Task: estimate the DFT-r2SCAN result for Ca3Pt4Ga4 in I-43m.
Answer: Pt 5d electron count per atom (filled states) 9.1, Pt 5d-band center vs. E_F (occupied states) -3.62 eV, Ga 4s electron count per atom (filled states) 1.4, Ga 4s-band center vs. E_F (occupied states) -6.67 eV, Ga 4p electron count per atom (filled states) 2.5 and Ga 4p-band center vs. E_F (occupied states) -2.99 eV

Task: estimate the DFT-r2SCAN result for SrZnUO5 in C2/c.
Answer: Zn 3d electron count per atom (filled states) 9.9, zinc 3d band centre (filled states only, valence band top at zero) -4.60 eV, U 6d electron count per atom (filled states) 1.7, uranium 6d band centre (filled states only, valence band top at zero) -3.43 eV, U 5f electron count per atom (filled states) 2.4 and uranium 5f band centre (filled states only, valence band top at zero) -2.02 eV

Task: estimate the DFT-r2SCAN result for Zr4GeSb7 in Pm.
Answer: Sb 5s electron count per atom (filled states) 1.6, Sb 5s-band center vs. E_F (occupied states) -9.58 eV, Sb 5p electron count per atom (filled states) 3.4 and Sb 5p-band center vs. E_F (occupied states) -3.17 eV

Task: estimate the DFT-r2SCAN result for La3In2Al4 in C2/m.
Answer: In 5p electron count per atom (filled states) 2.3, In 5p-band center vs. E_F (occupied states) -1.95 eV, Al 3p electron count per atom (filled states) 2.2 and Al 3p-band center vs. E_F (occupied states) -1.99 eV

Task: estimate the r2SCAN+rVV10 result for Cu2P8Se3Br2 in Pbcm.
Answer: Cu 3d electron count per atom (filled states) 9.7, copper 3d band centre (filled states only, valence band top at zero) -1.79 eV, P 3p electron count per atom (filled states) 3.3, Se 4p electron count per atom (filled states) 4.2, Br 4p electron count per atom (filled states) 5.6 and bromine 4p band centre (filled states only, valence band top at zero) -2.35 eV

Task: estimate the DFT-r2SCAN result for CeAg2ZnF8 in P-1.
Answer: Zn 3d electron count per atom (filled states) 9.9, zinc 3d band centre (filled states only, valence band top at zero) -4.84 eV, F 2p electron count per atom (filled states) 5.6 and fluorine 2p band centre (filled states only, valence band top at zero) -3.98 eV

Task: estimate the r2SCAN+U result for ZnNiFe4O8 in R3m.
Answer: O 2p electron count per atom (filled states) 5.2 and oxygen 2p band centre (filled states only, valence band top at zero) -3.27 eV

Q: What does DFT-r2SCAN give for NbSn2 in P6222?
A: The Nb 4d electron count per atom (filled states) is 4.5, the Nb 4d-band center vs. E_F (occupied states) is -2.08 eV, the Sn 5s electron count per atom (filled states) is 1.3, the Sn 5s-band center vs. E_F (occupied states) is -7.74 eV, the Sn 5p electron count per atom (filled states) is 2.6 and the Sn 5p-band center vs. E_F (occupied states) is -3.77 eV.